Compound & Space group & System & Theory & Remark & Result \\
\hline
AlSc3ZnMgO8 & R3m & - & SevenNet-l3i5 (machine-learned potential) & - & E_f -2.99 eV/atom \\
(001) CdSb4 surface & P2_1/c & 9.1 Å slab & RPBE & doubtful: it includes the strain energy of another functional's geometry & surface energy γ 0.24 J/m^2 \\
rock-salt TiN & - & - & GGA-PBEsol & - & electronic density of states near the Fermi level (within about 0.2 eV) 0.420 states/eV per atom; average Fermi velocity 7.111 10⁵ m/s \\
Sb8Se5STe6 & P1 & - & PBE+D3(BJ) & - & E_f -0.17 eV/atom \\
rhombohedral AlBiO3 & R3c & neutral H in an interstitial position (H_i), 40-atom supercell, referenced to the pure elements & GGA-PBEsol & - & defect formation energy 2.06 eV \\
Ni3Cu3Sb2 & P-4m2 & Pb substituting for Sb (next to 8 Cu and 4 Ni), 1 in 8 & r²SCAN & doubtful: it includes the strain energy of another functional's geometry & energy of substitution 0.86 eV \\
Ce2NAs & R-3m & (11-20) surface, 7.5 Å film & r²SCAN & doubtful & electronic density of states near the Fermi level (within about 0.2 eV) 2.864 states/eV per atom \\
Al2GaSc3N6 & P1 & In replacing Al (In_Al) (site 1 of 2), 1-in-4 replacement & GGA-PBEsol & - & energy of substitution 2.81 eV \\
wurtzite CuCl & P63mc & (11-20) surface, 5.7 Å film & PBE+D3(BJ) & - & CBM depth below vacuum 3.40 eV \\
ordered GaTe0.5S0.5 & - & two-dimensional crystal & r²SCAN & - & CBM depth below vacuum 3.72 eV \\
LiAgI2O6 & P3 & - & GGA-PBE & - & average volume per atom 16.9 Å³ per atom \\
InGaZnO4 & Imma & neutral O vacancy (next to 2 Ga, 1 In and 1 Zn), 28-atom cell, from the pure elements & SevenNet-0 (machine-learned potential) & - & defect formation energy 4.33 eV \\
PtRh & R-3m & neutral Rh antisite on the Pt site (Rh_Pt), 32 atoms/cell & WC & - & electronic density of states near the Fermi level (within about 0.4 eV) 1.546 states/eV per atom \\
In2GaSb3 & P3m1 & neutral In vacancy (site 2 of 2), 24-atom cell, from the pure elements & GGA-PBEsol & - & defect formation energy 2.13 eV \\
HfSiC2 & P3m1 & - & PET-OMAD-S (machine-learned potential) & without LO-TO splitting & highest optical phonon frequency at Γ 779 cm⁻¹ \\
AlGa2PAs2 & Cm & - & SevenNet-l3i5 (machine-learned potential) & - & lowest q = 0 optical phonon frequency ν_opt (minus sign if imaginary) 87.04 cm⁻¹ \\